[r²SCAN] CsK2CdF5 (space group Immm, no. 71): G_H = 17.52 GPa, Young's modulus (Voigt–Reuss–Hill average) = 45.91 GPa, Poisson's ratio (Voigt–Reuss–Hill average) = 0.310, longitudinal sound velocity v_l (polycrystalline) = 4.014 km s⁻¹, polycrystalline transverse sound velocity = 2.104 km s⁻¹, θ_D from elastic constants = 260.2 K
[r²SCAN] Ga4P3Sb (space group I-42m, no. 121), v_Sb^×, supercell of 32 atoms: largest single-site spin moment (m_max) = 0.069 μ_B
[SG4] Mg15Y (space group P-6m2, no. 187), Cu_Mg (site 1 of 5), site fraction 1/45: substitution energy = 0.47 eV
[PBEsol+SOC] CsRbMgMnF6 (space group Pmmm, no. 47): largest single-site spin moment (m_max) = 4.560 μ_B, maximum absolute m_orb over all atomic sites = 0.000 μ_B
[HSE06] Zn2OS (space group I-42d, no. 122): atomic volume = 15.4 Å3/atom
[PET-MAD-S 1.6 (machine-learned potential)] Li4Sr4BiSb3 (space group I4mm, no. 107): G_H = 27.16 GPa, Young's modulus (Voigt–Reuss–Hill average) = 64.11 GPa, maximum zone-centre phonon frequency ω_max of the modelled cell = 350.8 cm⁻¹, ΔE_mix vs. P4/nmm LiSrBi and P4/nmm LiSrSb = 0.827 meV/atom, Poisson's ratio (Voigt–Reuss–Hill average) = 0.180, longitudinal sound velocity v_l (polycrystalline) = 3.852 km s⁻¹
[GFN1-xTB (tight binding)] Nb2MoWSe8 (space group Pm, no. 6) (remark: doubtful: it relaxed to a cell whose proportions differ from the given one's by over 8%): near-Fermi-level density of states (DOS, window half-width ≈ 0.4 eV) = 0.599 states/eV per atom
[HSE06] GaAl3N2P2 (space group P3m1), (11-20) surface, 7.0 Å film (remark: doubtful: it includes the strain energy of another functional's geometry): specific surface energy = 0.49 J/m2
[r²SCAN] Ba3Mg2Cu2Sb4 (space group P-3m1, no. 164), Rb_Ba (12-fold site), site fraction 1/12: cell length a = 4.660 angstrom, cell parameter along the c axis = 17.96 angstrom, mean dopant–neighbour distance over the 12 closest atoms = 3.642 angstrom, relative change in mean atomic volume = 0.306 %
[MEAM (force field)] AuCd-type MoPt, (110) surface, t_film = 8.1 Å: specific surface energy = 2.67 J/m2
[r²SCAN] Pb7S5Se2 (space group I4/mmm, no. 139), Pb_Se^×, supercell of 28 atoms: average displacement of first-nearest-neighbor atoms away from the defect site = 0.060 angstrom, maximum host-atom displacement Δr_max = 0.346 angstrom
[r²SCAN] AuCoF6 (space group P-1, no. 2) (remark: doubtful: it includes the strain energy of another functional's geometry): formation energy from the elements = -1.65 eV atom⁻¹